We ran PBEsol on a neutral As vacancy in Al2PAs (R3m) (under +1.2% of biaxial strain in the (0001) plane ({111} on the underlying cubic axes), 28-atom cell, from the pure elements) and found that its formation energy is 4.1 eV.